Calculated properties

## MgBeGe2P4 in I-4
GGA-PBEsol results
hole mass (harmonic mean over directions): 0.286 m_e
shear modulus (Hill average): 42.61 GPa
Young's modulus (Hill average): 108.1 GPa
elastic constant C11: 115.5 GPa
elastic constant C12: 57.11 GPa

## SnGe₂SiO₈ in #65
SG4 results
hole mass (harmonic mean over directions): 1.396 m_e

## Sr₄SiGeO₈ in #22
GGA-PBEsol results
remark: doubtful
hole mass (harmonic mean over directions): 2.173 m_e

## Cs₄MoWO₄S₄ in #5
mTASK results
remark: doubtful
hole mass (harmonic mean over directions): 3.200 m_e

## MgSnN₂ in #122
HLE16 results
hole mass (harmonic mean over directions): 0.595 m_e

## Pt₂Ge₂TeS in #4
r²SCAN results
hole mass (harmonic mean over directions): 0.219 m_e
highest zone-centre vibration of the computed cell: 302.5 cm⁻¹
energy of mixing from PtGeTe and PtGeS in the P213 structure: 65.56 meV/atom

## Cd4Pb2Se3STe2 in C2
PBEsol+D3(BJ) results
hole mass (harmonic mean over directions): 0.735 m_e

## CsRbAgCl₇ in #119
DFT-LDA results
remark: doubtful
hole mass (harmonic mean over directions): 0.911 m_e

## Na₂AgTlBr₆ in #146
GAM results
remark: doubtful
hole mass (harmonic mean over directions): 2.097 m_e

## CdLuAsS in R3m
AM05 results
hole mass (harmonic mean over directions): 1.194 m_e

## Sb₂O₂S in #15
GGA-PBEsol results
hole mass (harmonic mean over directions): 1.068 m_e

## LiBeP in R-3m
DFT-LDA results
hole mass (harmonic mean over directions): 0.327 m_e

## HfSn₂SSe₅ in #156
r2SCAN+rVV10 results
hole mass (harmonic mean over directions): 0.298 m_e

## Cs₄AuBr₃ in #65
GAM results
remark: doubtful
hole mass (harmonic mean over directions): 2.549 m_e

## Ga₂BNP₂ in #8
r²SCAN results
hole mass (harmonic mean over directions): 0.290 m_e

## BVO4 in I41/amd
PBEsol+U results
hole mass (harmonic mean over directions): 1.828 m_e

## Zn₂SnGe₂O₈ in #12
r2SCAN+D3(BJ)-ATM results
remark: doubtful
hole mass (harmonic mean over directions): 1.498 m_e

## Sr₂ScO₃H in #107
r2SCAN+D3(BJ) results
hole mass (harmonic mean over directions): 1.678 m_e

## BaGa₂O₄ in #182
MVS results
remark: doubtful
hole mass (harmonic mean over directions): 1.030 m_e

## CaLaLiS₃ in #12
GGA-PBEsol results
hole mass (harmonic mean over directions): 1.382 m_e
shear modulus (Hill average): 26.07 GPa
Young's modulus (Hill average): 66.94 GPa
Poisson's ratio (Hill average): 0.284
longitudinal speed of sound in a polycrystal: 4.976 km/s

## Rb₃ClBr₂ in #164
rSCAN results
hole mass (harmonic mean over directions): 1.931 m_e

## BaSrCa₂O₄ in #65
r²SCAN results
hole mass (harmonic mean over directions): 1.098 m_e
highest zone-centre vibration of the computed cell: 495.4 cm⁻¹

## Ga₄SnSb₂S in #121
r²SCAN results
hole mass (harmonic mean over directions): 0.078 m_e

## Ba2SrTeS2 in Cm
GGA-PBEsol results
hole mass (harmonic mean over directions): 0.472 m_e
shear modulus (Hill average): 23.19 GPa
Young's modulus (Hill average): 58.43 GPa
highest zone-centre vibration of the computed cell: 215.6 cm⁻¹
energy of mixing from Ba2SrS3 and Ba2SrTe3 in the P-3m1 structure: 49.97 meV/atom
Poisson's ratio (Hill average): 0.260

## Cs2SrMnI5Br in I4mm
DFT-LDA results
hole mass (harmonic mean over directions): 0.774 m_e
largest spin moment on one atom: 4.301 μB

## MgLu₂GeO₆ in #146
r²SCAN results
remark: doubtful: two programs disagree under PBEsol
hole mass (harmonic mean over directions): 2.194 m_e

## In₆TeS₅ in #8
rVV10 results
remark: doubtful: the gap is so narrow that the bands may be inverted
hole mass (harmonic mean over directions): 0.122 m_e

## LiLaSn₂O₆ in #146
N12 results
hole mass (harmonic mean over directions): 2.175 m_e

## YScIn₂N₄ in #99
vdW-DF3-opt1 results
hole mass (harmonic mean over directions): 0.754 m_e

## HfSn₂GeO₈ in #35
DFT-LDA results
hole mass (harmonic mean over directions): 1.577 m_e

## Cs₂Rb₂BeP₂ in #166
GGA-PBEsol results
hole mass (harmonic mean over directions): 1.301 m_e
shear modulus (Hill average): 6.55 GPa
Young's modulus (Hill average): 17.31 GPa
elastic constant C11: 27.08 GPa
elastic constant C12: 11.71 GPa
elastic constant C13: 7.96 GPa

## AlIn₃GeO₈ in #8
r²SCAN results
hole mass (harmonic mean over directions): 1.728 m_e